Compound	Space group	Theory	Volume [Å^3/atom]
AlB₄Y	Cmmm	r2SCAN	10.2
Cs₂In₄O₇	P3̄1m	r2SCAN	16.3
Cd₃Cl₈Hg	R3̄m	r2SCAN+rVV10	24.9
CuMn₂Se₄	Fd3̄m	r2SCAN	20.4
Ge₂IrSc₃Zn₃	P6̄2m	r2SCAN	17.2
K2ZrTeS2	Cmcm	r2SCAN+rVV10	30.6
CeNa₂NpS₄	P2/m	r2SCAN	24.5
ScSi₂Zr	Amm2	r2SCAN	17.8